Within r²SCAN+rVV10, Th2NiC2 (I4/mmm, No. 139) is found to have a B0 of 140 GPa. Within r2SCAN, Ag4Ga (I4/m, No. 87) is found to have a calculated density of 9.78 g/cc, an energy above the lowest-energy combination of other phases of 22 meV per atom, an E_coh per atom of 2.86 eV per atom and a density of states at the Fermi level of 0.27 per eV per atom. The (011) surface of KAuSn (Pnma) was studied in r2SCAN, where its work function Φ equals 2.29 eV. Within G0W0 with the Wannier-Mott model (from r²SCAN), ordered InTe0.75S0.25 (P63mc, No. 186) (remark: with the binding by the Wannier-Mott model) is found to have a theoretical G0W0+BSE optical gap of 0.94 eV and an energy of the lowest-lying direct excitonic state at the G₀W₀+BSE level of 0.94 eV. SrZnPF (P4/nmm) was studied in r2SCAN, where its theoretical band gap equals 1.19 eV. Li2CaUF8 (I-4, No. 82) was studied in r²SCAN+U, where its formation energy equals -3.82 eV per atom. Within HSE06, Ag2ZnGeTe4 (I-4, No. 82) is found to have a theoretical lowest direct bandgap of 0.88 eV. Within r²SCAN+rVV10, the (11-20) face of CdInAsS (R3m, No. 160) is found to have an E_surf of 0.60 J/m2.